First-principles data

crystal & space group & case & method & remark & result \\
\hline
hafnium platinum germanide HfPtGe & P31m, No. 157 & V$_{Ge}$[0] center (next to 3 Hf and 6 Pt), 27-atom cell & r2SCAN meta-GGA & - & avg. 1NN radial relaxation around the defect (+ outward, − inward) -0.155 Å; displacement d$_{max}$ of the most displaced host atom 0.387 Å \\
PdAu3In & Cmcm & (110) surface, 8.0 Å film & optPBE-vdW & - & E$_{vac}$ − E$_F$ 4.91 eV \\
ordered Ge$_{0.75}$Si$_{0.25}$ & Pm, No. 6 & V$_{Si}$[0] center (site 4 of 4), 64-atom cell, Si-rich & HSE06 hybrid DFT & doubtful: it includes the strain energy of another functional's geometry & formation enthalpy 3.49 eV \\
Ga6Al3As5TeSb3 & Cm & close pair & DFT (PBEsol) & doubtful: the cells may differ in a second way, such as a distortion that only some of them made, so their differences needn't come from the stated change & pair interaction energy E$_{int}$ (negative values indicate attraction) 0.183 eV \\
Sr$_2$AlGeAs & P2$_1$/m, No. 11 & - & PET-OMat-S (machine-learned potential) & - & bulk modulus K 32 GPa \\
MnCoO4 & C2/m & - & r2SCAN+D3(BJ) & - & largest single-site spin moment (m$_{max}$) 2.678 μ_B \\
calcium ruthenium rhodium arsenide CaRuRhAs$_2$ & I-4m2, No. 119 & (100) surface, 6.1 Å film & MS-B86bl & - & mean density of states in a window of roughly ±0.2 eV centred on E$_F$ 0.421 states/eV per atom \\
thallium nickel gallium fluoride TlNiGaF$_6$ & P312, No. 149 & V$_{F}$[0] center, 27-atom cell & HSE06 hybrid DFT & - & computed largest energy gap near the Fermi level 2.175 eV; computed E$_{gap}$ (HOMO-LUMO) 2.175 eV; total spin magnetic moment of the cell 5 μ_B; largest single-site spin moment (m$_{max}$) 1.803 μ_B \\
cesium scandium cobalt bromide Cs$_2$ScCoBr$_6$ & P-3m1, No. 164 & (10-10) surface, 13.1 Å film & MACE-MPA-0+D3(BJ) (machine-learned potential) & - & surface energy per unit area 0.19 J/m^2 \\
Zr2PtGe2 & P4/mbm & (100) surface, 9.8 Å film & HISS & - & mean density of states in a window of roughly ±0.2 eV centred on E$_F$ 0.369 states/eV per atom \\
ordered WSe$_{0.25}$S$_{0.5}$Te$_{1.25}$ & Cm, No. 8 & - & optPBE-vdW & doubtful: it includes the strain energy of another functional's geometry & ΔE$_f$ -0.28 eV atom⁻¹ \\
Nb2VAu2 & I4/mmm & Ti substituting for V, 1 in 5 & r2SCAN meta-GGA & - & energy of substitution 0.00 eV \\
(110) intermetallic Ti$_4$FePd$_3$ surface & P4/mmm, No. 123 & 10.0 Å film & HSE12s & - & computed energy band gap 0.00 eV \\
(100) intermetallic BaIrPtGa$_2$ surface & P4/nmm, No. 129 & 6.6 Å film & r2SCAN meta-GGA & - & E$_{vac}$ − E$_F$ 3.55 eV \\
(010) K$_5$H$_3$F$_2$ surface & C2/m, No. 12 & 7.7 Å film & r2SCAN meta-GGA & - & surface energy per unit area 0.37 J/m^2 \\
(100) intermetallic MgPt$_5$Ag$_2$ surface & I4/mmm, No. 139 & 9.8 Å film & r2SCAN meta-GGA & - & mean density of states in a window of roughly ±0.2 eV centred on E$_F$ 0.678 states/eV per atom \\
NaFeS$_2$O$_8$ & C2/m, No. 12 & H$_{i}$[0] center, 36-atom cell, from the pure elements & DFT (PBEsol) & not the ground state & formation enthalpy -0.80 eV \\
ordered MgSiP$_{1.5}$As$_{0.5}$ & C2, No. 5 & Te$_{P}$ center (site 2 of 2), 1 in 12 & HSE06 hybrid DFT & doubtful: it includes the strain energy of another functional's geometry & energy of substitution 1.57 eV \\
beta′-TiCu$_4$ & - & - & DFT-LDA & - & mean density of states in a window of roughly ±0.4 eV centred on E$_F$ 0.581 states/eV per atom \\
sodium palladium chloride Na$_2$PdCl$_6$ & R-3, No. 148 & free-standing 2D crystal, 1 layer & DFT-LDA & - & computed min. direct gap 1.774 eV \\
(10-10) In$_3$PAs$_2$ surface & P-3m1, No. 164 & 10.2 Å film & DFT (PBEsol) & - & surface energy per unit area 0.76 J/m^2 \\
In2Al3P5 & C2 & Sn substituting for In, 1 in 6 & DFT (PBEsol) & - & energy of substitution 1.25 eV \\
intermetallic FePtNi$_2$ & I4/mmm, No. 139 & V$_{Pt}$[0] center, 32-atom cell & SOGGA & - & mean density of states in a window of roughly ±0.4 eV centred on E$_F$ 0.982 states/eV per atom; spin polarization around the Fermi energy -48.56 %; total spin magnetic moment of the cell 36.64 μ_B; largest single-site spin moment (m$_{max}$) 3.010 μ_B \\
copper manganese bismuth selenide CuMnBiSe$_3$ & P2$_1$/m, No. 11 & (010) surface, 7.9 Å film & HISS & not the ground state & magnetization M 0.83 μB/atom \\